Simulation summary

indium sulphide (R-3m) | PBE+D3(BJ) (remark: doubtful) | mean electronic dielectric constant ε∞: 9.055 | direction-averaged n(0): 3.009 [experimental value: In2S3 (I41/amd): electronic permittivity = 6.5; In2S3 (γ, P-3m1): refractive index = 3.06 (300 K, As-doped)]
Sc2Ge2Se2S3 (P3m1), +1% biaxial strain in the (0001) plane, other dimensions held | PBEsol0 | calculated min. direct gap: 1.944 eV
zinc(II) selenide | r2SCAN+D3(BJ) | calculated min. direct gap: 1.944 eV [experimental value: band gap = 2.7 eV (zincblende, 298 K)]
Ag2Pb (Fm-3m) | PET-OMat-S (machine-learned potential) (remark: without LO-TO splitting) | highest-frequency Γ mode without LO–TO splitting: 111 1/cm
HfSi3O8 (P2/m), using the GeSi3O8 cell parameters | PBE0@PBE | calculated min. direct gap: 4.346 eV
marcasite-type iron diselenide (Pnnm) | GGA-PBEsol | minimum optical phonon frequency ω_min at the Γ point (imaginary modes negative): 149.5 1/cm
Mn3OF5 (C2/m) | PBE+U | highest spin moment of any atom: 4.690 μB
GeSi3 (P2/m), +1% uniaxial strain along [100], other dimensions held | GLLB-SC (remark: doubtful) | me*: 0.25 m0